{"formula": "In-Ga-Zn oxide (amorphous, 2:1:2 metal atomic ratio)", "case": "Ga atom (bonded to 5 O; to 4 O without the defect; 2.77 Å from the defect) at an O vacancy holding one H (charge +1; as H on metal; the missing O was bonded to 2 Ga and 1 Zn; nearest metals Ga at 1.7 Å, Zn at 2.1 Å, Ga at 2.8 Å, Zn at 2.9 Å and In at 3.4 Å)", "xc": "HSE06 on r2SCAN geometries", "remark": "such values missed their lab check; a learned potential made the glass; includes a lasting rearrangement of the glass; the sign means little, as η is near 1", "⁷¹Ga C_Q [MHz]": -23.1}
{"formula": "gas-phase reaction Nb(N(CH₃)₂)5 + Si₂H₆ → NbH(N(CH₃)₂)4 + CH₃N(CH₃)SiH₂SiH₃", "xc": "transition-state theory with Eckart tunneling on ωB97M-V//ωB97X-D3(BJ)", "remark": "not checked against measurements", "high-pressure-limit log₁₀(reaction efficiency per collision) at 100 °C": -13.5, "high-pressure-limit log₁₀(reaction efficiency per collision) at 200 °C": -12.1, "high-pressure-limit log₁₀(reaction efficiency per collision) at 300 °C": -11.2, "high-pressure-limit log₁₀(reaction efficiency per collision) at 400 °C": -10.6}
{"formula": "Si adatom on W(211)", "xc": "transition-state theory on PBEsol", "remark": "the same calculation in r2SCAN+rVV10 missed its lab check on barriers", "jump rate per path in the next-easiest direction after the easiest at 25 °C [s⁻¹]": 1.6e-19, "jump rate per path in the next-easiest direction after the easiest at 100 °C [s⁻¹]": 3.5e-13, "jump rate per path in the next-easiest direction after the easiest at 250 °C [s⁻¹]": 5.7e-06, "jump rate per path in the next-easiest direction after the easiest at 400 °C [s⁻¹]": 0.057}
{"formula": "amorphous In-Ga-Zn oxide (In:Ga:Zn = 2:3:1)", "case": "Ga atom (neighbours O at 1.83, 1.84 and 1.88 Å; H at 1.62 Å; nearest metal Ga at 3.02 Å; 1.62 Å from the defect) at an O vacancy holding one H (charge +1; as H on metal; the missing O was bonded to 1 In and 2 Ga; nearest metals Ga at 1.8 Å, In at 1.9 Å, Ga at 2.8 Å, Ga at 3.3 Å and Ga at 3.4 Å)", "xc": "r2SCAN", "remark": "not checked against measurements; a learned potential made the glass; without the cell's charged background, about 0.2 eV higher per unit of positive charge; with the core hole its sign may differ", "initial-state Ga 1s binding energy relative to the average for gallium in the defect-free film [eV]": 0.57, "initial-state contribution to the Ga 1s binding energy shift, referenced to the same atom with no defect present [eV]": 0.48}
{"formula": "a-InGaO (In:Ga = 1:5)", "case": "Ga atom (bonded to 5 O; 2.82 Å from the defect) at interstitial H (charge +1; as a hydroxyl; nearest metals Ga at 2.3 Å, Ga at 2.6 Å, Ga at 2.8 Å, Ga at 2.8 Å and Ga at 2.8 Å)", "xc": "HSE06 on r2SCAN geometries", "remark": "such values missed their lab check; a learned potential made the glass", "⁷¹Ga C_Q [MHz]": 15.5}
{"formula": "glassy Ga₂O₃", "case": "O atom (bonded to 3 Ga; 1.70 Å from the defect) at interstitial H (charge +1; as a hydroxyl; nearest metals Ga at 2.4 Å, Ga at 2.4 Å, Ga at 2.5 Å, Ga at 2.5 Å and Ga at 2.6 Å)", "xc": "r2SCAN", "remark": "not checked against measurements; a learned potential made the glass; without the cell's charged background, about 0.2 eV higher per unit of positive charge; with the core hole its sign may differ", "initial-state O 1s binding energy relative to the average for oxygen in the defect-free film [eV]": 0.25, "initial-state contribution to the O 1s binding energy shift, referenced to the same atom with no defect present [eV]": 0.45}
{"formula": "Ge", "case": "pair made of substitutional carbon and substitutional phosphorus (CGe–PGe), net spin 1 μB at charge 0 and 0 μB at charge -1", "xc": "r2SCAN", "remark": "the pair isn't bound at some charges; such energies were too low in their lab check", "vertical photoionization energy for electron emission from charge state -1 [eV]": 0.16, "vertical photoluminescence energy for hole capture at charge -1 [eV]": 0.29}
{"formula": "Nb4N3", "sg": "I4/mmm", "case": "interstitial Si", "xc": "r2SCAN", "remark": "not checked against measurements", "E_sol(Si) vs. bulk Si [eV]": 3.23}
{"formula": "interfacial fluorine interstitial in coincidence-matched RuAl(110)/Ti(0001)", "case": "one solute atom per 1.26 nm², matched at 10:18 surface cells, rotated by 5.3°, Ti strained by -2.2% and -4.2%", "xc": "r2SCAN", "remark": "not checked against measurements; an idealized interface, with no sites tried inside the Ti; a lower, rearranged form isn't counted; the conductor would break within itself first", "free-surface segregation energy from an interstitial site in bulk RuAl (negative if bound) (solute on the Ti fracture surface) [eV]": -6.44}
{"formula": "bixbyite In₂O₃", "sg": "Ia3̄", "case": "nitrogen interstitial (Nᵢ), net spin 0 μB at charge +3 and 1 μB at charge +2", "xc": "HSE06", "remark": "such values missed their lab check", "Franck–Condon shift dFC in charge state +3, from the geometry of charge state +2 [eV]": 1.38, "Huang–Rhys factor for lattice relaxation after the charge-state change +2 → +3, evaluated in charge state +3": 46, "accepting-mode phonon energy ħΩ for charge state +3, along the +3/+2 configuration coordinate [meV]": 27, "accepting-mode phonon energy ħΩ for charge state +2, along the +3/+2 configuration coordinate [meV]": 40}
{"formula": "electron-impact ion-pair formation from gas-phase Cr(CO)₄(OH₂) producing Cr(CO)₄⁻ and H₂O⁺", "xc": "B2GP-PLYP-D3(BJ)//ωB97X-D3(BJ)", "remark": "not checked against measurements; spin-contaminated", "thermochemical threshold at 0 K [eV]": 11.96}
{"formula": "amorphous Al2SiO5", "case": "reaction Al-O + HCl → Al-Cl + H-O of one molecule with one Al-O bond, at one 1.92 Å bond picked for a low transition state, with the attacked Al bonded to 5 O, and the leaving O to 3 Al at angles of 124° and 127° to the bond", "xc": "r2SCAN+rVV10", "remark": "not checked against measurements; a learned potential made the glass; the search is unsure in glasses with a metal", "E(pre-reaction complex) − E(empty glass) − E(free molecule) [eV]": -0.65}
{"formula": "an adatom of N on free-standing monolayer 1T-ZrSe2", "xc": "dielectric-dependent range-separated hybrid r2SCAN", "remark": "the same atoms are lower as another defect; such values missed their lab check", "(+1/0) thermodynamic transition level above the valence band edge [eV]": 0.70, "(+1/0) thermodynamic transition level below the conduction band edge [eV]": 1.12, "CTL (+1/0) w.r.t. vacuum [eV]": -5.79}
{"formula": "AlN", "case": "substitutional tungsten impurity at the aluminum site (WAl), net spin 1 μB at charge +2 and 2 μB at charge +1", "xc": "DD-r2SCAN", "remark": "such values missed their lab check", "Franck–Condon shift dFC in charge state +2, from the geometry of charge state +1 [eV]": 0.83, "Huang–Rhys factor for lattice relaxation after the charge-state change +1 → +2, evaluated in charge state +2": 14, "accepting-mode phonon energy ħΩ for charge state +2, along the +2/+1 configuration coordinate [meV]": 52, "Franck–Condon shift dFC in charge state +1, from the geometry of charge state +2 [eV]": 0.83, "Huang–Rhys factor for lattice relaxation after the charge-state change +2 → +1, evaluated in charge state +1": 14, "accepting-mode phonon energy ħΩ for charge state +1, along the +2/+1 configuration coordinate [meV]": 50}
{"formula": "hydroxylated α-Al₂O₃(0001) surface with 15.3 bridging OH groups per nm²", "case": "band of the skeletal bend at CH bonded to two C (the 3rd highest in wavenumber of 4 such; one mode per cell) at the reacting site after the step O-H* + SiPh(OMe)3 → O-SiPh(OMe)2* + MeOH, 1.4 nm² cell", "xc": "PBEsol", "remark": "not checked against measurements; the product may have lower forms", "integrated IR absorption intensity per cell, polarised along the surface normal [km/mol]": 0.5}
{"formula": "the reaction RuCp2* → Ru(Cp)* + (Cp)* on Al-terminated RuAl(100) precovered with 6.2 CH3 per nm²", "case": "1.61 nm² cell", "xc": "optB88-vdW//rev-vdW-DF2", "remark": "the same calculation in rev-vdW-DF2 missed its lab check on clean surfaces' barriers; the saddle has no imaginary mode on a rigid slab; a lower path may have been missed; DFT didn't follow the whole path", "barrier height from the adsorbed reactant to the transition state [eV]": 2.23, "transition-state energy referenced to the vapour-phase reactant [eV]": 1.41}